Calculated properties

When BiYLa3Sb3 (space group Amm2) is calculated with DFT-r2SCAN, the V/N is 34.3 Å^3/atom.
We ran DFT-r2SCAN on Ba2SnSiS6 (space group C2) and found that its V/N is 27.3 Å^3/atom.